Calculated properties

Compound & Space group & Case & Method & Remark & Result \\
\hline
o-HfO$_2$ & Pca2$_1$, #29 & Zr$_\text{Hf}$–Zr$_\text{Hf}$, charge -1, spin 1/2, about C1 symmetry, nucleus: Zr with 7 O at 2.08 to 2.40 Å, part of the defect, 3.23 Å from the atom with the most spin & PBEsol on HSE06 geometries & not checked against measurements; the electron may be partly the host's own & e²qQ/h (⁹¹Zr) -16.0 MHz \\
amorphous In-Ga-O with In:Ga = 2:1 & - & In atom (bonded to 7 O at 2.07 to 2.47 Å), pristine, quenched model 8 & LAK on r²SCAN geometries & such values missed their lab check, which had only other elements; a learned potential made the glass; the sign means little, as η is near 1 & ¹¹⁵In nuclear quadrupole coupling constant (C_Q) -247 MHz \\
decomposition of adsorbed SiFCH3 to adsorbed SiCH3 and adsorbed F on silicon-terminated HfSi(210) (indexed with b < c < a) & - & - & rev-vdW-DF2 & this method missed its lab check & transition-state energy relative to the adsorbed reactant 0.14 eV \\
Se2 W1 & - & primary Se recoil, 2H, PKA with 3 W neighbours, 150 atoms, T = 0 K, r2SCAN+rVV10 lattice, direction [-1 0.04 0.96 0.42], 4° from the closest bond vector, passing 0.2 Å from the W atom 2.5 Å ahead, one run with E$_{PKA}$ = 35.7 eV & r²SCAN molecular dynamics & - & kinetic energy of the primary knock-on atom at 6.09 fs 31.67 eV; kinetic energy of the primary knock-on atom at 8.71 fs 25.08 eV; kinetic energy of the primary knock-on atom at 13.78 fs 5.01 eV; kinetic energy of the primary knock-on atom at 20.2 fs 2.83 eV; kinetic energy of the primary knock-on atom at 27.22 fs 7.34 eV; kinetic energy of the primary knock-on atom at 42.18 fs 7.48 eV \\
bare bixbyite In2O3(111) & - & N atom (bonded to 2 C and Hf; one of 2 alike) of intact adsorbed Hf(NEtMe)4, coverage 0.56 per nm² & r²SCAN ΔSCF on r²SCAN+rVV10 geometries & not checked against measurements & N 1s BE shift with respect to N attached to 2 C and one Hf in gas-phase tetrakis(ethylmethylamino)hafnium -0.03 eV; initial-state component of the N 1s XPS chemical shift relative to nitrogen bonded to 2 C and Hf in gaseous tetrakis(ethylmethylamido)hafnium 0.86 eV; screening contribution to the N 1s binding energy shift with respect to N bound to 2 C and Hf in gaseous TEMAH -0.89 eV \\
Br-covered GaAs(110) at a coverage of 17.7 Br atoms/nm², starting from the clean surface & - & 1.35 nm² supercell & r²SCAN+rVV10 & a lower structure may exist; a rebuilt layer, which a real surface needn't reach; from a provisional projection & mean ICOHP in the unmodified structure for the back bonds to Ga that remain intact when surface As binds 1 added Br and is lifted -4.64 eV; ICOHP on the modified surface averaged over the intact backbonds to Ga neighbors of a raised surface As bearing 1 added Br -5.28 eV \\
Ga1 In1 O4 Zn1 & P2/m, #10 & V$_\text{O}$, Ga and Zn ordered in rows, charge +1, spin 1/2, on the O site with 3 In and 1 Zn at a mean 2.12 Å, about Cs symmetry, nucleus: O with 1 Zn at 2.03 Å and 3 In at 2.13 to 2.19 Å, 3.94 Å from the atom with the most spin & DD-PBE0 on HSE06 geometries & this charge is never the stable one & ¹⁷O Fermi contact term -70.7 MHz; ¹⁷O dipolar hyperfine coupling T (A∥ = a$_{iso}$ + 2T) -10.1 MHz; ¹⁷O NQCC 1.53 MHz; Voronoi spin population of the atom 0.068 electrons \\
Ti-O bond scission by aqueous OH⁻ in TiF$_3$-OSi(OH)$_3$ (a model cluster for Ti silicate) & - & with 3 extra water molecules treated explicitly, 1 mol L⁻¹ etchant, via hydrolysis & ωB97M-V/SMD//B3LYP-D4 & this method missed its lab check; includes the metal's uptake of water; the metal may hold too few waters; forms with a further bridge, which can be much lower, were left out & ΔG$_{RC}$ relative to isolated reactants (T = 25 °C) -108.6 kJ/mol; transition-state Gibbs energy with respect to the separated reactants (Ti–O scission, 25 °C) -83.9 kJ/mol; product-complex free energy at 25 °C, referenced to the free reactants -93.1 kJ/mol \\
amorphous oxide with a metal composition of In:Ga:Zn = 3:2:1 & - & O atom (bonded to 1 In and 2 Ga at 1.87 to 2.10 Å), pristine, quenched model 8 & r²SCAN with semicore states & such values missed their lab check; a learned potential made the glass & ¹⁷O NMR quadrupolar coupling parameter C_Q 6.16 MHz \\
gaseous BMe2F & - & name: fluorodimethylborane & binary-encounter-Bethe (BEB) theory on G0W0 levels//ωB97X-D3(BJ) & not checked against measurements & electron energy E$_{max}$ at peak ionization cross section 82 eV \\
MoSi2 & - & (3 3 -2) surface, C11b structure, unreconstructed, vicinal to (110), second lowest-energy edge termination in PBEsol at midway chemical potentials, whose least coordinated atom is Si with 5 neighbours, stoichiometric & r²SCAN+rVV10 on rescaled PBEsol geometries & not checked against measurements & specific surface energy 2.73 J m-2 \\
SiH$_2$I$_2$ adsorbed on the clean Ti(0001) surface & - & coverage 0.84 per nm², reacted: split into SiH (on Ti), H (on Ti) and 2 × I (on Ti), 1 Si-H and 2 I-Si bonds opened & vdW-DF2 & - & shortest bond from adsorbate Si to surface Ti 2.51 Å \\
substrate-free Hf$_{0.5}$Zr$_{0.5}$O$_2$ film 3 cation layers thick, cut parallel to the (101) plane of the tetragonal P42/nmc crystal & - & indexed on a 3.6 × 3.6 × 5.2 Å cell, Hf and Zr in alternate planes, in-plane lattice relaxed, with areas as cut, bare & r²SCAN+rVV10 & not checked against measurements & mean cation–O bond length for 3-coordinate O on the higher-vacuum-level side 2.15 Å; average Bader charge of O bonded to 3 cations at the surface with the higher vacuum level -1.33 e; mean cation–O bond length for 4-coordinate O on the higher-vacuum-level side 2.19 Å; average Bader charge of O bonded to 4 cations at the surface with the higher vacuum level -1.34 e \\
the reaction SiHCl3* → SiHCl2* + Cl* on Ni/Si-terminated NiSi(111) precovered with 7.8 Ni per nm² & - & 1.16 nm² cell & rev-vdW-DF2 & this method missed its lab check on clean surfaces' barriers; an adsorbed state may be short-lived; it may split as it lands; only an estimate, as no saddle converged & transition-state energy relative to the adsorbed reactant 0.16 eV \\
amorphous SiO2 with 4.1 OH per nm² & - & band of the antisymmetric C-H stretch of CH3 bonded to C (2 modes per cell) at the reacting site after the step (O)2Hf(NEtMe)2* + H2O → (O)2Hf(NEtMe)(OH)* + HNEtMe (earlier: Hf(NEtMe)4 binds at O-H and loses NEtMe as HNEtMe, then the grafted group loses NEtMe as HNEtMe to another O-H), 1.5 nm² cell & rev-vdW-DF2 & one small patch, and a learned potential made the glass; the product may have lower forms & average length of the stretching bonds 1.101 Å \\
the reaction Ir(hfac)(CO)2(g) + 8 O3(g) + 5/2 H2(g) → Ir(s) + 5 CO2(g) + 2 CO(g) + 8 O2(g) + 6 HF(g) & - & hfac: hexafluoroacetylacetonate & ωB97M(2) with measured sublimation enthalpies & the same calculation in ωB97M-V missed its lab check & change in enthalpy on reaction, ΔH, at 298 K -33.97 eV \\
wurtzite GaN & P63mc & In on Ga's site next to a vacancy of Ga, charge -2, spin 1/2, about Cs symmetry, nucleus: N with 2 Ga at 1.90 Å and 1 In at 2.07 Å, with the most spin & HSE & - & atomic p spin population ρ$_p$ (PAW sphere) 0.535 electrons \\
amorphous In-Zn-O with In:Zn = 1:5 & - & O atom (bonded to 1 In and 3 Zn; 2.20 Å from the defect) at interstitial H (charge +1; as a hydroxyl; nearest metals In at 2.5 Å, Zn at 2.5 Å, Zn at 2.6 Å, Zn at 2.8 Å and Zn at 2.8 Å) & LAK on r²SCAN geometries & such values missed their lab check; a learned potential made the glass; includes a lasting rearrangement of the glass & ¹⁷O NMR quadrupolar coupling parameter C_Q -3.15 MHz \\
cubic Y$_2$O$_3$ & Ia$\bar{3}$, #206 & migration of the palladium interstitial, path: the lowest for long-range travel, charge 0 & r²SCAN & a rival form or path lies close; not checked against measurements & lowest principal value of the migration dipole tensor, P$_{saddle}$ − ⟨P$_{ground}$⟩ with the ground state averaged over its orientations (positive when it dilates the lattice) -6.2 eV; second-largest eigenvalue of the migration dipole tensor P$_{sad}$ − ⟨P$_{gs}$⟩, ground state averaged over its orientations, positive sign for dilation -3.1 eV; largest eigenvalue of ΔP$_{ij}$ = P$_{ij}$(saddle) − ⟨P$_{ij}$(ground state)⟩ averaged over orientations (positive for lattice expansion) -1.4 eV \\
ferroelectric o-phase (Pca21) ZrO$_2$ (001) layer between two grounded Mo (110) contacts & - & 8 cation planes thick, bcc Mo strained to fit the film, abrupt single-domain model, polarization counted from cubic fluorite, with 1/2 O added for each outermost cation at its top interface, polarized toward the top interface, at the interface that the polarization points toward & r²SCAN+rVV10 & not checked against measurements & number of contacts per unit area between film O and electrode Mo atoms 20.0 per nm²; minimum d(O–Mo) across the interface (film O, electrode Mo) 2.09 Å; average O–Mo contact length (O in the film, Mo in the electrode) 2.19 Å; number of contacts per unit area between film Zr and electrode Mo atoms 25.0 per nm²; minimum d(Zr–Mo) across the interface (film Zr, electrode Mo) 2.92 Å; average Zr–Mo contact length (Zr in the film, Mo in the electrode) 3.29 Å \\
hydrolysis of the Si–O bond in the SiO$_2$ cluster model Si(OH)F$_2$-OSiH$_3$ by H2O in aqueous solution & - & 4 additional explicit water molecules, pure water, associative mechanism & LC-ωPBE-D3(BJ)/SMD//B3LYP-D4 & this method missed its lab check & ΔG‡(25 °C, largest rise from reactants or any earlier minimum) 43.6 kJ/mol; log10 of the pseudo-first-order Eyring rate constant per bond in s⁻¹ at 25 °C in pure water 5.2 \\
the gas-phase dissociation Sc(OEt)3 → Sc(OEt)2 + OEt & - & - & r²SCAN-D4//ωB97X-D3(BJ) & not checked against measurements; a structure keeps a stray imaginary mode & bond dissociation energy (BDE) at 0 K 4.65 eV \\
amorphous In-Ga-Zn oxide (In:Ga:Zn = 1:4:1) & - & Zn atom (with a share of the trapped electrons; neighbours O at 1.92, 1.99 and 2.04 Å; nearest metal Zn at 2.51 Å; 1.68 Å from the defect) at an O vacancy (charge 0; the missing O was bonded to 1 In, 1 Ga and 2 Zn; nearest metals Zn at 1.7 Å, In at 1.7 Å, Zn at 1.8 Å, Ga at 2.4 Å and Ga at 3.6 Å) & r²SCAN & not checked against measurements; a learned potential made the glass; with the core hole its sign may differ & initial-state ΔBE(Zn 1s) vs. the Zn mean in the defect-free film 0.86 eV; initial-state Zn 1s core-level shift (CLS) from the same atom's binding energy in the pristine structure 0.87 eV \\
pristine Pt(111) & - & N atom (in N2; bonded to N) of reacted N2O (split into N2 (on Pt) and O (on Pt)), θ = 0.94 nm⁻² & r²SCAN ΔSCF on r²SCAN+rVV10 geometries & other products may be lower & N 1s core-level binding energy (CLBE, Fermi-level reference, aligned to one measured peak) 399.39 eV \\
amorphous Ga-Zn-O with Ga:Zn = 1:1 & - & O atom (bonded to 1 Ga and 2 Zn; 1.68 Å from the defect) at an O vacancy (charge +2; the missing O was bonded to 2 Ga and 1 Zn; nearest metals Zn at 1.5 Å, Ga at 2.1 Å, Ga at 2.9 Å, Zn at 3.1 Å and Ga at 3.3 Å) & r²SCAN & such values missed their lab check; a learned potential made the glass; includes a lasting rearrangement of the glass & ¹⁷O NMR quadrupolar coupling parameter C_Q 4.63 MHz; asymmetry parameter of the nuclear quadrupole interaction 0.60 \\
pristine Mo(110) after an uptake of 3.6 F atoms nm⁻² & - & recoil ejection of MoF from the surface, kick along the outward normal to the group MoF as a whole with ligands that it shared with its neighbours, which has 10 Mo-Mo and 2 F-Mo bonds to the surface and whose Mo lies 1.43 Å below the highest atom, 0.84 nm² cell at 0 K & RPBE on r²SCAN geometries & the same calculation in r2SCAN missed its lab check on differences between elements' cohesive energies & frozen-geometry removal energy E$_{rem}$ of neutral MoF 7.98 eV \\
Ru(PF$_3$)$_5$ + O$_2$ + NH$_3$ thermal ALD of Ru on an Ru(0001) substrate, reactants dosed in the order listed & - & doses: 10 Pa for 2 s then 100 Pa for 10 s then 100 Pa for 10 s, with 5 s purges & a mean-field microkinetic model on r²SCAN+rVV10//rev-vdW-DF2 (worse than guessing on published processes) & this model missed its lab check; no growth of Ru, with solid RuO2 favoured; that may be false, as this functional puts deposition too far uphill & net Ru GPC at 200 °C 0.018 atoms/nm² \\
anatase TiO2 with 3 Sb for Ti and 1 Li for Ti in 16 formula units & - & lowest arrangement found, stress-free, space group C2 & r²SCAN+rVV10 & not checked against measurements & smallest lattice constant 3.808 Å; second-largest lattice parameter 3.808 Å; length of the longest cell axis 9.637 Å; V$_{cell}$/Z 34.94 Å^3; Δr$_{max}$ from ideal atomic positions 0.20 Å \\
orthorhombic Hf0.5Zr0.5O2 between TiN(111) electrodes & - & added Si atom (bonded to 1 O at 1.76 Å, 2 Ti at 2.57 to 2.59 Å and 1 Zr at 2.81 Å; 2.1 Å into the orthorhombic Hf0.5Zr0.5O2 from the electrode's outer plane that the polarization points towards) at Si on Zr's site (2.1 Å into the orthorhombic Hf0.5Zr0.5O2 from the electrode's outer plane that the polarization points towards) in a stack & r²SCAN & one small model of the interface; includes a wider rearrangement of the stack; atoms move off their sites; the stack's own moments are left out & Bader charge on Si in the ground state -0.46 e; increase in electron population on the core-hole atom from states within about 1 eV of the Fermi energy 0.08 \\
amorphous In-Ga-Zn oxide (In:Ga:Zn = 3:1:1) & - & Zn atom (bonded to 4 O; to 5 O without the defect; 3.33 Å from the defect) at interstitial H (charge -1; as H on metal; nearest metals In at 1.8 Å, In at 2.0 Å, Ga at 3.2 Å, Zn at 3.3 Å and Ga at 3.5 Å) & r²SCAN & such values missed their lab check; a learned potential made the glass; usually not the lowest form at this charge & C_Q(⁶⁷Zn) -19.4 MHz; asymmetry parameter of the nuclear quadrupole interaction 0.67 \\
the transition state for diffusion of N into the Si/Ti-terminated C54-TiSi2(131) surface & - & axes a < b < c, the most weakly bound atom of an adsorbed layer of 5.4 N atoms/nm² (4 per cell), with the others left on the surface, between its most stable site on the surface and that up to 2.15 Å deep & rev-vdW-DF2 & - & height of N relative to the top atomic plane of the clean surface -0.89 Å; N–Si NN distance 1.74 Å; N–Ti NN distance 1.91 Å; distance between N and its nearest N neighbour in the adsorbed layer 2.82 Å; atoms-in-molecules (AIM) charge of nitrogen -1.71 e \\
α-Al$_2$O$_3$(0001) surface without adsorbates & - & band of the antisymmetric Si-C stretch of CH3 bonded to Si (mixed with the rock of CH3 bonded to Si; skeletal bend at Si bonded to two C, N and O; the higher in wavenumber of 2 such; one mode per cell) at the reacting site after the step SiMe2(NMe2)2 → SiMe2(NMe2)* + NMe2*, 1.4 nm² surface cell & rev-vdW-DF2 & not checked against measurements; other bonds also changed, which the equation doesn't show; the product may have lower forms & IR band intensity per simulation cell (electric field along the surface normal) 4.9 km/mol \\